Calculated properties

[vdW-DF] tetragonal ordered Ba₀.₅Sr₁.₅Zn in P4mm, tetragonal, (110) surface, 8.3 Å film: work function = 1.2 eV
[r2SCAN+SOC] trigonal La₃P₂S in P3̄m1, trigonal, (112̄0) surface, 10.5 Å film: work function = 2.7 eV
[r2SCAN+SOC] monoclinic IrPdSi₂ in P2₁/m, monoclinic, (110) surface, 8.8 Å film: work function = 4.8 eV
[r2SCAN] AuCoO2 in R-3m, (10-10) surface, 8.3 Å film: work function = 5.0 eV